Calculated properties

r2SCAN meta-GGA gives interstitial carbon at the asymmetric 35.4° Σ27 grain boundary (1 -4 1)/(-11 -4 5) in face-centred cubic copper (stability rank 35 (of 65 sites, from the most stable down) by ML interatomic potential, 1.23 solute atoms per nm² of area) a nearest-neighbour C–Cu spacing (minimum) of 1.91 angstrom, a Bader partial charge on the C solute of -0.99 e and a volume of the Voronoi polyhedron around the C solute of 7.7 Å^3.